Computed values

- monoclinic (P21/c) ZrO2 with Sn on 3.12% of the cation sites and uncompensated vacancies on 3.12% of the O sites, stress-free, one quasi-random Zr31SnO62 cell: DFT (PBEsol) (remark: not checked against measurements) mean static dielectric constant at fixed strain 20.9, average high-frequency dielectric constant ε_∞ 5.59, smallest eigenvalue of the static ε_r tensor at zero strain change 17.5, middle principal static relative permittivity at fixed strain 22.0, largest principal static dielectric constant at fixed strain 23.3
- hydroxylated monoclinic ZrO2(-111), with 4.5 bridging OH per nm², carrying the product of O-H* + MoO2Cl2 → O-MoO2Cl* + HCl, reaction MoO2Cl* + H2 → MoHO2* + HCl, in-plane cell area 1.33 nm²: HSE06-D3(BJ)//r2SCAN+rVV10 (remark: not checked against measurements; the precursor's own reaction is doubtful) barrier height measured from the adsorbed state 1.73 eV, energy of the transition state with respect to the separated reactants 1.52 eV, final-state energy with products adsorbed, relative to reactants at infinite separation 1.25 eV, reaction energy from the separated reactants to the separated products 1.54 eV, E_des of the gaseous product 0.29 eV
- F-terminated Si(100)-(2×1) (one F per dimer atom), etch step F2(g) → F (on a further Si and a further Si) + F (on the site's neighbour Si), with the surface's Si-Si parted (the first reaction of F2 near the Si-Si dimer bond of (*Si)2(*SiF)SiF; biaxially strained by -2%), A_cell = 1.14 nm²: r2SCAN+rVV10 ΔZPE_ads (before reaction) 0.02 eV, ZPE correction to ΔE_rxn (product relative to separated reactants) 0.05 eV
- otherwise clean GaN(10-10), reaction Al(CH3)2* → AlCH3* + CH3* (decomposition of an adsorbed fragment; the group's CH3 moves to a surface Ga atom that is three or more bonds from its site, and its Al atom bonds to a surface N atom that is two bonds from its site) at two bonded surface atoms (Ga-H and N-Al(CH3)2), 1.32 nm² cell: r2SCAN+rVV10 (remark: not checked against measurements) reaction energy (negative = exothermic) -0.55 eV